DFT results

When monoclinic ordered Ga₀.₄Sc₀.₆N (#12) (biaxially strained by +2% in the (010) plane) is calculated with PBEsol (remark: doubtful), the electron effective mass is 0.43 m₀.